Simulation summary

Within PBEsol, Y2Ga3AlN6 (space group Cm) is found to have an E_f of -0.97 eV/atom.

Within MACE-MPA-0 (machine-learned potential), cesium sodium iodide (CsNaI2) (space group P-3m1, trigonal) is found to have an E_f of -1.50 eV/atom.

cesium rubidium tin chloride (CsRbSn2Cl6) (space group P4/mmm, tetragonal) was studied in PBE, where its E_f equals -1.48 eV/atom.

Experimentally, Ni2Si (anti-PbCl2 type, low-temperature form, Pnma) has a formation enthalpy of -132 kJ/mol (298 K). Within PBE, nickel silicide (Ni2Si) (space group I4/mmm, tetragonal) is found to have an E_f of -0.37 eV/atom.

intermetallic Eu2YCo (space group Pnma, orthorhombic) was studied in PBE+U, where its E_f equals 0.08 eV/atom.

Within MACE-MPA-0 (machine-learned potential), NbZrTi2Si4 (space group Pm) is found to have an E_f of -0.75 eV/atom.

Within r2SCAN, hafnium titanium oxide (HfTi2O6) (space group P-3m1, trigonal) (remark: doubtful: it includes the strain energy of another functional's geometry) is found to have an E_f of -3.31 eV/atom.

hafnium zirconium titanium oxide (HfZr2TiO8) (space group Pmm2, orthorhombic) was studied in PBE (remark: doubtful: it includes the strain energy of another functional's geometry), where its E_f equals -3.28 eV/atom.

Within PBE+D3(BJ), hafnium tantalum selenide (HfTaSe4) (space group C2/m, monoclinic) is found to have an E_f of -1.04 eV/atom.

Within PBE, TaV2MoS6 (space group R3) (remark: not the ground state) is found to have an E_f of -0.86 eV/atom.

strontium titanium tin oxide (Sr3Ti2SnO9) (space group P4/mmm, tetragonal) was studied in TPSS, where its E_f equals -2.90 eV/atom.

Within MACE-MPA-0+D3(BJ) (machine-learned potential), Sr2ZrTiO6 (space group I4/m) is found to have an E_f of -3.42 eV/atom.

Within rev-vdW-DF2, a two-dimensional structure of CdSiS3 is found to have an E_f of -0.33 eV/atom.

Within PBEsol, potassium tin arsenide (KSnAs) (space group P6_3mc, hexagonal) is found to have an E_f of -0.39 eV/atom.

Within PBE+D3(BJ), MoSnS3Se (space group P3m1, trigonal) is found to have an E_f of -0.45 eV/atom.

filled skutterudite LaFe4As12 was studied in PBE, where its E_f equals -0.38 eV/atom.

Within PBE+D3(BJ), MoSSe (space group P-6m2, hexagonal) is found to have an E_f of -0.83 eV/atom.

Within SevenNet-l3i5 (machine-learned potential), intermetallic LiPd2Tl (space group I4/mmm, tetragonal) is found to have an E_f of -0.40 eV/atom.

intermetallic CoRu2Ni (space group P3m1, trigonal) was studied in PBEsol, where its E_f equals 0.12 eV/atom.

iridium nickel silicide (IrNi7Si4) (space group P-3m1, trigonal) was studied in PBE, where its E_f equals -0.50 eV/atom.

Within rev-vdW-DF2, Ti2Se3Te (space group P3m1) is found to have an E_f of -0.92 eV/atom.

L11 NiCu (space group R-3m, rhombohedral) was studied in PBE, where its E_f equals 0.01 eV/atom.

Within PBE, Ni2PbAs (space group Pnma) is found to have an E_f of -0.06 eV/atom.

Ti3SiO8 (space group C2/m) was studied in LDA (remark: doubtful: it includes the strain energy of another functional's geometry), where its E_f equals -3.31 eV/atom.